First-principles data

* MoVTaO8 (space group Cm): MACE-MPA-0 (machine-learned potential) volume 13.9 Å³/atom
* 15R-zinc monosulfide: PBE+D3(BJ) calculated band gap 2.40 eV; vs experiment: ZnS (sphalerite, F-43m): band gap 3.67 eV
* tetragonal tungstia (space group P4/ncc): HSE06@PBE calculated smallest direct gap 2.815 eV; vs experiment: WO3 (P21/c): smallest direct gap 3.5 eV (direct optical gap, photoelectrochemical)
* TaHf3C4 (space group R-3m): PET-OMat-S (machine-learned potential) lowest optical phonon at the zone centre (negative if imaginary) 90.27 cm⁻¹
* Ba2YNbO6 (space group Fm-3m), -0.75% biaxial strain in the (001) plane: PBE energy relative to the unstrained cell 1.772 meV/atom, mean in-plane stress, positive in tension -2.339 GPa
* W3NbC2N2 (space group Pmm2): PET-MAD-S 1.6 (machine-learned potential) volume 10.5 Å³/atom
* Mn4ZrP2 (space group P42/mnm): PBE volume 12.3 Å³/atom
* scheelite-type potassium tetraoxotechnetate(VII) (space group I41/a), external pressure of 3 GPa: HSE06 calculated smallest direct gap 4.631 eV
* ordered In0.5Ga0.5N (space group P3m1), uniaxial strain ∥ [11-20]: -2%: PBE+D3 energy relative to the unstrained cell 3.234 meV/atom, uniaxial stress, positive in tension -3.698 GPa
* ZrMoSi (space group P-62m), at 3 GPa: PBEsol density of states within about 0.2 eV of the Fermi level 1.029 states/eV per atom
* Zr2NbO6 (space group P-3m1): PBE lattice constant a 3.593 Å, lattice constant c 8.798 Å, density 6.271 g/cm³, mean distance to the nearest neighbour 2.183 Å, shortest distance from Zr to its first shell of neighbours 2.206 Å, longest distance from Zr to its first shell of neighbours 2.234 Å
* Au2Ba3 (space group R-3), under biaxial strain of +1% in the (0001) plane: CHGNet 0.3.0 (machine-learned potential) volume 39.8 Å³/atom
* ordered MgS0.5Se0.5 (space group R3m): PBE volume 24.9 Å³/atom
* ordered PbHf0.5Ti0.5O3 (space group P4/mmm): SevenNet-0+D3(BJ) (machine-learned potential) energy of formation -2.50 eV/atom
* CoFe3B4 (space group Pm), uniaxial strain ∥ [010]: -2.4%: SevenNet-l3i5 (machine-learned potential) energy relative to the unstrained cell 2.570 meV/atom, uniaxial stress, positive in tension -4.205 GPa
* AgH2AlCO5 (space group Imma): MACE-MPA-0 (machine-learned potential) volume 10.7 Å³/atom